compound & space group & case & functional & remark & result \\
\hline
ordered Mg$_{0.2}$Cd$_{0.8}$S$_{0.6}$Se$_{0.4}$ & R3m, rhombohedral & - & optB88-vdW & - & calculated minimum direct band gap 1.069 eV \\
C$_{18}$H$_8$B$_2$N$_4$O$_4$ & P$\bar{1}$, triclinic & P = 3 GPa & HSEsol & - & calculated minimum direct band gap 1.437 eV \\
Ru$_7$Pb$_3$ & C2/m, monoclinic & - & r²SCAN & - & crystallographic density D$_x$ 13.49 g/cm3; average nearest-neighbor distance ⟨d$_{NN}$⟩ 2.635 Å; cell parameter a 13.13 Å; b 4.594 Å; length of lattice vector c 5.576 Å; conventional-cell β 103.4 ° \\
Sr2CuPd3P4 & P-4m2 & +1.5% biaxial strain in the (001) plane & r²SCAN & doubtful & density of electronic states g(E) within roughly 0.2 eV on either side of the Fermi level 0.382 states/eV per atom; E$_{strain}$ 3.470 meV/atom \\